Task: estimate the PBEsol ΔSCF on r2SCAN geometries result for a Pt atom (bonded to 1 F at 2.24 Å and 9 Pt at 2.65 to 3.02 Å; bonded to the added F; 0.3 Å into the electrode from the electrode's outer plane) at interstitial F (1.9 Å into the monoclinic HfO2(010) from the electrode's outer plane) in a stack of monoclinic HfO<sub>2</sub>(010) film contacted on both sides by Pt(111) (remark: atoms' shifts narrowly missed their lab check; one small model of the interface).
Answer: ΔBE of Pt 4f (reference: mean line inside the electrode, defect absent) -0.10 eV, initial-state contribution to the Pt 4f core-level shift relative to the mean line position inside the electrode without the defect -0.14 eV and core-hole relaxation part of the Pt 4f chemical shift with respect to the average line inside the electrode in the pristine structure 0.04 eV